DFT results

crystal & symmetry & case & functional & remark & ΔE$_{sub}$ [eV] \\
\hline
TaWMoCo9 & R3m & Zr substituting for Ta, 1 in 4 & r2SCAN+SOC & doubtful: it includes the strain energy of another functional's geometry & 0.32 \\
GaAl7P7As & Cm & Ge substituting for Al (site 1 of 7), 1 in 14 & rev-vdW-DF2 & doubtful: the cell isn't fully relaxed & 1.97 \\
NbTi$_{5}$Si$_{6}$ & Immm & Ge atom occupying a Si lattice site (Ge$_{\mathrm{Si}}$) (site 1 of 3), 1 in 12 & SOGGA & doubtful: it includes the strain energy of another functional's geometry & 0.31 \\
MgH$_{4}$O$_{2}$I$_{2}$ & C2/m & S atom occupying an I lattice site (S$_{\mathrm{I}}$), 1 in 6 & r2SCAN & - & 2.09 \\
Ti$_{3}$Pd$_{5}$ & P4/mmm & W atom occupying a Pd lattice site (W$_{\mathrm{Pd}}$) (next to 5 Pd and 5 Ti), 1 in 20 & PBEsol & - & 2.80 \\
NbWV2O8 & Cm & F substituting for O (site 4 of 8), 1 in 24 & LDA & doubtful: it includes the strain energy of another functional's geometry & 0.89 \\
SrBi$_{2}$Al$_{2}$O$_{7}$ & R32 & Si atom occupying a Bi lattice site (Si$_{\mathrm{Bi}}$), 1 in 8 & LDA & doubtful: it includes the strain energy of another functional's geometry & -2.45 \\
Na$_{4}$Ag$_{2}$PSb & Amm2 & S atom occupying a Sb lattice site (S$_{\mathrm{Sb}}$), 1 in 4 & PBEsol & - & -0.55 \\
Mg2Pb5S4Se3 & Cm & Bi substituting for Se (site 2 of 3), 1 in 9 & LDA & doubtful: it includes the strain energy of another functional's geometry & 2.72 \\
CdSnZnO3 & P21/m & Ga substituting for Zn, 1 in 4 & r2SCAN+D3(BJ) & - & -0.25 \\
SrIn$_{5}$ & F$\bar{4}$3m & Ag atom occupying an In lattice site (Ag$_{\mathrm{In}}$) (6-fold site), 1 in 20 & r2SCAN+D3(BJ)-ATM & doubtful & 0.04 \\
Ba$_{2}$ScAgO$_{4}$ & P4/mmm & Ca atom occupying a Sc lattice site (Ca$_{\mathrm{Sc}}$), 1 in 4 & r2SCAN & - & 4.77 \\
In$_{5}$AlN$_{4}$As$_{2}$ & P3m1 & Pb atom occupying an In lattice site (Pb$_{\mathrm{In}}$) (site 1 of 5), 1 in 15 & HSE06 & doubtful: it includes the strain energy of another functional's geometry & 1.00 \\
CoSn$_{2}$ (cobalt distannide) & I4/mcm & Zn atom occupying a Co lattice site (Zn$_{\mathrm{Co}}$), 1 in 8 & HSE06 & - & 0.16 \\
ZnAl$_{5}$S$_{8}$ & F$\bar{4}$3m & Se atom occupying a S lattice site (Se$_{\mathrm{S}}$) (next to 3 Al and 1 Zn), 1 in 32 & WC & doubtful: it includes the strain energy of another functional's geometry & 0.72 \\
PtN$_{2}$ (platinum pernitride) & Pa$\bar{3}$ & Cd atom occupying a Pt lattice site (Cd$_{\mathrm{Pt}}$), 1 in 16 & PET-MAD-S 1.6 (machine-learned potential) & - & 1.75 \\